DFT results

DFT-PBEsol predicts that PbIn$_2$Ca in P4/mmm has a stiffness matrix element C13 of 33.45 GPa, a stiffness matrix element C33 of 66.71 GPa, a stiffness matrix element C44 of 20.74 GPa, an isotropic Poisson ratio (VRH) of 0.312, a v$_L$ (polycrystal) of 3.026 km/s and a transverse wave speed c$_T$ in a polycrystalline solid of 1.582 km/s.
DFT-PBEsol gives ZnCu$_2$GeTe$_3$Se in Amm2 (Cm order with 42% unlike pairs) a ΔE relative to the Cm ordered structure (50% unlike pairs) of 7.844 meV/atom.
PET-OMat-S (machine-learned potential) gives Mo$_6$TaNb$_2$ in C2/m (-4.5% uniaxial strain along [100]) a cell volume per atom of 16 Å3/atom.
N12 predicts that ZnCa$_2$Sb$_2$ in C2/m (-1% biaxial strain in the (010) plane) has a computed bandgap energy of 0.0 eV.
N12 predicts that TiCoIrCu in P4222 has a magnetic moment per atom of 0.1 μB per atom.
DFT (r2SCAN) gives Bi$_2$AlGa in Pmm2 (-3% biaxial strain in the (001) plane) a cell volume per atom of 31 Å3/atom.
DFT (r2SCAN) gives Ge$_4$Si$_7$C in P3m1 a mass density of 3.573 g/cc, a mean nearest-neighbor separation of 2.282 Å, a lattice parameter a of 3.790 Å, a lattice parameter c of 18.65 Å and a mean first-shell distance at the Ge site of 2.332 Å.
WC gives cesium bromide in Pm$\bar{3}$m (on the lattice of TlBr) an electron band mass of 0.48 m0.
DFT (r2SCAN) gives ZnCdSi$_2$O$_6$ in P3m1 (remark: doubtful) a m$_h$* (harmonic average over directions) of 1.093 m0.
DFT-PBEsol gives Pb$_2$Sn$_3$Si in P3m1 a cell volume per atom of 34 Å3/atom.
DFT (r2SCAN) gives Ti$_2$ScSrBa$_2$O$_9$ in P$\bar{3}$m1 an electronic density of states near the Fermi level (within about 0.4 eV) of 0.501 states/eV per atom.
EV93 predicts that In$_3$AgIr$_2$Y$_3$ in P$\bar{6}$2m (at 8 GPa) has an electronic density of states near the Fermi level (within about 0.2 eV) of 0.611 states/eV per atom.